DFT results

an IrIn3(001) slab (Cmcm) (t_film = 8.7 Å) was studied in GGA-PBEsol, where its mean density of states in a window of roughly ±0.2 eV centred on EF equals 0.499 states/eV per atom.
VRuO3 (P-1) was studied in r²SCAN, where its mean density of states in a window of roughly ±0.2 eV centred on EF equals 0.334 states/eV per atom, its spin polarization ratio near the Fermi energy equals 96.03 % and its maximum spin magnetic moment on a single atom equals 1.384 Bohr magnetons.
Within r2SCAN+rVV10, the (10-10) surface of Hf2Ni4ZnAl (P-3m1) (3.5 Å film) is found to have a work function of 3.8 eV.
Neutral antisite Pt on the Au sublattice in BaMg2PtAu (I4mm) (25-atom simulation cell, with respect to the elemental phases) was studied in mBEEF (remark: doubtful: it includes the strain energy of another functional's geometry), where its energy of formation equals -0.1 eV.